Computed values

PbCl₂ (plumbous chloride) [P4₂/mnm] / DFT (PBE) / hole effective mass (harmonic mean over directions) 1.661 m_e
ordered Mg₀.₂₅Zn₀.₇₅Te [Pm] / DFT (PBEsol) / ρ 5.176 g/cm3 / average nearest-neighbour interatomic distance 2.646 Å / length of lattice vector a 7.156 Å / b 4.338 Å / unit-cell edge length c 7.553 Å / angle β between the conventional lattice vectors a and c 90.03 deg
Ag₂In₂SSe₃ [C2], -1.5% uniaxial strain along [100] / DFT (LDA) / maximum first-shell bond length around sulfur 2.479 Å / strain averaged over the two transverse directions 0.590 %
In3Ga2P5 [I-4m2], -2.4% uniaxial strain along [100] / DFT (LDA) / V/N 22.7 A^3/atom
ordered Ta₁.₅Nb₀.₅O₅ [Pm] / DFT (PBE) / me* 0.66 m_e
HfZrTiN₃ [P3m1], +1.5% biaxial strain in the (0001) plane, other dimensions held / DFT (PBE) / density of states within about 0.2 eV of the Fermi energy 0.374 states/eV per atom / strain energy per atom 8.613 meV per atom / average in-plane stress (tensile positive) 8.220 GPa
ordered In₀.₂₅Ga₀.₇₅S [P3m1], on the lattice of InGa3Se4 / HSE06@PBE / calculated bandgap 1.32 eV
MnZn [Pm3̄m] / PW91 (remark: not the ground state) / net magnetization 0.00 μB per atom
Ga₃Nb₃N₈ [Pm], +1% biaxial strain in the (100) plane / DFT (PBE) / V/N 14.5 A^3/atom
NaInF₄ [R3̄m] / GW (G0W0 from PBE) / calculated bandgap 7.83 eV
ordered In₀.₇₅Al₀.₂₅P [Cm], on the lattice of Ga3AlP4 / r2SCAN+D3(BJ) / hole effective mass (harmonic mean over directions) 0.283 m_e
Al₃PAs₂ [P3m1] / mBJ / hole effective mass (harmonic mean over directions) 0.346 m_e
BaIr₂B₂ [I4/mmm], on the lattice of BaIr2P2 / DFT (PBEsol) / ρ0 × λ (∥ c) 37.96 10⁻¹⁶ Ω m²
ScGaAl₂P₄ [P4/mmm], +3% biaxial strain in the (001) plane, other dimensions held / MACE-MPA-0 (machine-learned potential) / strain energy per atom 20.79 meV per atom / average in-plane stress (tensile positive) 5.854 GPa
Ba₂HfZrO₆ [P4/mmm], +2.25% uniaxial strain along [001] / DFT (PBEsol) / calculated smallest valence-to-conduction band gap at the same k-point 3.414 eV
Sn₂GeSiO₈ [I4̄], +1.6% biaxial strain in the (110) plane, other dimensions held / revTPSS / calculated bandgap 1.48 eV